First-principles data

crystal, symmetry, system, theory, remark, surface energy [J/m²]
hexagonal AuRhO₂, P6₃/mmc, "(101̄0) surface plane, 8.0 Å slab", HISS+SOC, doubtful: it includes the strain energy of another functional's geometry, 1.26